Calculated properties

vacant O site in amorphous InGaZnO4, 168-atom supercell, sample 5
functional: HISS + transition-state theory with r²SCAN prefactors
remark: a learned potential made the glass; not checked against measurements; corrected for the glass's own relaxation
log10 of the defect diffusion coefficient in cm²/s at 100 °C, with the Fermi level at the CBM and trapping at charge 0: -20.1
log10 of the defect diffusion coefficient in cm²/s at 200 °C, with the Fermi level at the CBM and trapping at charge 0: -16.0
log10 of the defect diffusion coefficient in cm²/s at 300 °C, with the Fermi level at the CBM and trapping at charge 0: -13.3
log10 of the defect diffusion coefficient in cm²/s at 400 °C, with the Fermi level at the CBM and trapping at charge 0: -11.5

amorphous SiO2 slab bearing 4.1 OH per square nanometer of surface, band of the antisymmetric Si-Cl stretch of Cl bonded to Si (3 modes per cell) at the reacting site after the step O-H* + Si2Cl6 → O-Si(SiCl3)Cl2* + HCl (SiCl3 = trichlorosilyl), 1.5 nm² surface cell
functional: r²SCAN+rVV10
remark: such values missed their lab check in r2SCAN+rVV10; one small patch, and a learned potential made the glass; the product may have lower forms
intensity-weighted average harmonic wavenumber: 595 cm^-1
ω_harm (D in place of H): 594 cm^-1

gas-phase EI fragmentation pathway IrI(CO)3 + e⁻ → Ir(CO)3 + I⁺ + 2e⁻
functional: B2GP-PLYP-D3(BJ)//ωB97X-D3(BJ)
remark: not checked against measurements; includes a large, rough spin-orbit shift
thermodynamic threshold energy at 0 K: 13.36 eV

P42/nmc ZrO2 containing 3.12 cation% Al, 3.12 cation% Ga and compensating vacancies on 1.56% of O sites, unstressed, disorder represented by a single Zr30AlGaO63 quasirandom cell
functional: PBEsol
remark: not checked against measurements
pseudocubic lattice parameter, shortest axis: 5.056 Å
second-longest pseudocubic lattice parameter: 5.057 Å
largest of the three pseudocubic cell lengths: 5.169 Å

ZrSi (Cmcm), N substituting for Si in an off-center position
functional: LAK + defect scattering theory
remark: not checked against measurements
isotropic average of the dilute-limit defect resistivity per at.%: 31.2 μΩ cm per at.%

homogeneous gas reaction in which AlCl3 and AlI3 swap ligands to yield AlCl2I and AlClI2
functional: ωB97X-D3(BJ)
R_Al–Cl (reacting bond in reactant 1): 2.07 Å
Mayer bond order of the first reactant's reacting aluminum–chlorine bond: 1.27
q(Al) (Hirshfeld, reactant 1): 0.54 e
length of the aluminum–iodine bond that reacts in the second reactant: 2.43 Å
Mayer bond order of the second reactant's reacting aluminum–iodine bond: 1.29
net atomic charge of Al in the second reactant from Hirshfeld analysis: 0.35 e

Zn5Y (P6/mmm), r2SCAN-relaxed structure
functional: LAK + Boltzmann transport with a constant mean free path
remark: the same calculation in r2SCAN missed its lab check
apparent carrier density 1/(e·abs(⟨RH⟩)) at 295 K: 3.09 ×10²² cm⁻³
μ_Hall/ℓ (T = 295 K, MFP ℓ in nm): 1.43 cm2/V·s

Ti2Ni-type RhHf2, r2SCAN-relaxed structure
functional: r²SCAN + SOC + Boltzmann transport with a constant mean free path
remark: the same calculation in r2SCAN missed its lab check; the mean Hall coefficient's sign depends on the scattering that is assumed; may not be converged
apparent carrier density 1/(e·abs(⟨RH⟩)) at 295 K: 4.72 ×10²² cm⁻³
μ_Hall/ℓ (T = 295 K, MFP ℓ in nm): 0.549 cm2/V·s

H/Si(100)-(2×1) with H-Si-Si-H dimers, etch step (*Si)2(*SiH)SiH + HCl(g) → (*Si)2SiHCl + *SiH2 (HCl breaking the Si-Si dimer bond; biaxially strained by +2%), cell area 1.23 nm²
functional: HSE06-D3(BJ)//r²SCAN+rVV10 with a ωB97M-V cluster correction
remark: r2SCAN+rVV10 missed its lab check on barriers
activation energy Ea with respect to the adsorbed reactant state: 1.52 eV
TS energy relative to isolated reactants: 1.38 eV
activation energy of the reverse reaction: 2.44 eV
overall Ea (max. rise from any state to a later state): 1.52 eV

pristine W(110), Mo(CO)6 adsorbed on a full inhibitor layer of 3-hexyne (bound by hexyne → C6H9* + ½ H2; 3.4 per nm²), surface cell area 1.48 nm²
functional: transition-state theory on optB88-vdW//r²SCAN+rVV10
remark: not checked against measurements; with estimated vibrations
Arrhenius activation energy of molecular desorption at 250 °C: 0.43 eV
log10 of the rate coefficient for molecular desorption in s⁻¹ at 150 °C: 11.3
log10 of the rate coefficient for molecular desorption in s⁻¹ at 250 °C: 12.3
log10 of the rate coefficient for molecular desorption in s⁻¹ at 350 °C: 12.9

TiAl3 (I4/mmm), tetragonal D0_22-ordered, space group I4/mmm (No. 139)
functional: PBEsol on rescaled r²SCAN geometries
bulk N(EF): 0.424 states/(eV atom)

SiF3I adsorbed on CsCl-type RuSi(110) with Ru/Si termination
functional: r²SCAN+rVV10//rev-vdW-DF2
remark: the same calculation in rev-vdW-DF2 missed its lab check
adsorption energy E_ads (negative = bound): -0.61 eV
E_f (vs. HF(g), SiH4(g), HI(g), H2(g)): -5.34 eV